crystal  space group  case  theory  result
orthorhombic TiTaSiGe  No. 59  (100)-plane biaxial strain: +2.4%, cell clamped out of plane  r2SCAN  electronic DOS in a window of about ±0.2 eV centered on the Fermi energy 0.424 states/eV per atom; E(ε) − E(0) 17.78 meV/atom; ⟨σ<sub>∥</sub>⟩ (tension positive) 7.308 GPa
monoclinic Ga<sub>8</sub>Te<sub>3</sub>Se<sub>3</sub>S<sub>2</sub>  No. 6  -  PBE+D3  m<sub>e</sub>* 0.14 mₑ
orthorhombic AuAg<sub>9</sub>In<sub>2</sub>  No. 65  +0.8% [100] uniaxial strain  r2SCAN  volume per atom 18 Å³ per atom
hexagonal Si<sub>2</sub>GeSn  No. 187  biaxial ε<sub>∥</sub> = +1.2%, (0001) plane  optB88-vdW  electronic DOS in a window of about ±0.2 eV centered on the Fermi energy 0.119 states/eV per atom